{"compound": "K2Na2HgAs2", "space_group": "R-3m", "method": "r²SCAN+rVV10", "electric field gradient V_zz at K [×10²¹ V/m²]": 0.78, "η_Q(K)": 0.00, "magnitude of C_Q(K) [MHz]": 1.13, "highest K NQR frequency [MHz]": 0.567, "electric field gradient V_zz at Na [×10²¹ V/m²]": 1.48, "η_Q(Na)": 0.00}
{"compound": "Sc2ZnGe2", "space_group": "P4/mbm", "method": "r²SCAN", "electric field gradient V_zz at Sc [×10²¹ V/m²]": 1.71, "η_Q(Sc)": 0.93, "magnitude of C_Q(Sc) [MHz]": 9.12, "highest Sc NQR frequency [MHz]": 1.77, "electric field gradient V_zz at Zn [×10²¹ V/m²]": -1.04, "η_Q(Zn)": 0.00}
{"compound": "CaMgIn2Cl6", "space_group": "R-3", "method": "r²SCAN+rVV10", "electric field gradient V_zz at Cl [×10²¹ V/m²]": 4.46, "η_Q(Cl)": 0.10, "magnitude of C_Q(Cl) [MHz]": 8.82, "highest Cl NQR frequency [MHz]": 4.42}
{"compound": "La2Mn2Ge2N", "space_group": "C2/m", "method": "r²SCAN", "electric field gradient V_zz at N [×10²¹ V/m²]": -0.66, "η_Q(N)": 0.29, "magnitude of C_Q(N) [MHz]": 0.324, "highest N NQR frequency [MHz]": 0.267}